DFT results

transition-state theory on r²SCAN+rVV10 run on amorphous HfO2 with 6.7 OH per nm², reaction O-H* + MoO2Br2 → O-MoOBr2(OH)*, 1.19 nm² cell, gas at 10 Pa (remark: this method missed its lab check on sticking probabilities; one patch of a glass that a learned potential made; the product can fall back, so it assumes a further step that takes 1 s) finished: log10 of the net rate per site in s⁻¹ at 150 °C, for this reaction in the absence of competing ones = -4.0, log10 of the net rate per site in s⁻¹ at 250 °C, for this reaction in the absence of competing ones = -3.1, log10 of the net rate per site in s⁻¹ at 350 °C, for this reaction in the absence of competing ones = -2.6, log10 of the net rate per site in s⁻¹ at 450 °C, for this reaction in the absence of competing ones = -3.2